Calculated properties

1. Mg3CdTe4 (space group P-43m), interstitial Na, an ordered alloy: DD-RSH-CAM (remark: the guest may have taken a host atom's site; this charge state isn't settled) nearest-neighbour Na–Te distance, charge state -1 2.85 angstrom